Simulation summary

crystal & symmetry & theory & formation energy per atom [eV atom⁻¹] \\
\hline
GeSiTe3 & P-31m & vdW-DF-cx & -0.06 \\